DFT results

Compound; Symmetry; System; Method; Remark; Result
hafnon (hafnium orthosilicate); -; Er replacing Hf (Er(Hf)); r2SCAN with HSE06 band edges + a polaron self-interaction correction; this method missed its lab check on levels; "zero phonon line (electron capture at charge 0) 6.36 eV; relaxation energy (electron capture at charge 0) 1.08 eV; mean phonon energy (electron capture at charge 0) 74 meV; lower bound on the Huang Rhys factor (electron capture at charge 0) 14.6; classical barrier to nonradiative capture (electron capture at charge 0) 6.50 eV; emission width at 300 K (electron capture at charge 0) 0.70 eV"
aluminum nitride; -; Sc–H defect pair (Sc(Al)–H(i)), charge 0, spin 1/2, about Cs symmetry, nucleus: Sc with 1 H at 2.03 Å and 4 N at 2.05 to 2.11 Å, part of the defect, 2.03 Å from the atom with the most spin; PBEsol on HSE06 geometries; "transition-metal guests' couplings missed their lab check; this charge is never the stable one"; "isotropic ⁴⁵Sc hyperfine coupling a -7.36 MHz; axial ⁴⁵Sc hyperfine coupling b (A∥ = a + 2b) 13.0 MHz"
4H-silicon carbide; P6_3mc, #186; Mg–Ti defect pair (Mg(Si)–Ti(Si)), 4H polytype, charge -1, C1 symmetry, local vibrational mode: the 2nd highest of 4, mostly of atoms other than the defect's Mg, in a phonon gap; r²SCAN; its lab check passed, but had no case like this; "harmonic wavenumber 698 cm-1; harmonic wavenumber (²⁶Mg in place of ²⁴Mg at the defect's Mg) 696 cm-1; harmonic wavenumber (¹³C in place of ¹²C at a C 2.07 Å from the defect's Mg) 681 cm-1"
Nb4N3; I4/mmm, #139; Zn replacing N (Zn(N)), the lowest of the inequivalent sites; r²SCAN; -; "Bader charge of Zn -1.05 e; magnetic moment of Zn 0 μB; relaxation volume 11.9 Å³; shortest Zn-Nb distance 2.39 Å"